Computed values

formula, space group, case, method, result
Bi4CaCd4Sr, P2/m, "biaxial ε∥ = -3%, (001) plane", PET-MAD-S 1.6 (machine-learned potential), atomic volume 30.7 Å³/atom
Ag2Au7Sn3, P3m1, -, PBE+D3(BJ), electronic DOS in a window of about ±0.4 eV centered on the Fermi energy 0.246 states/eV per atom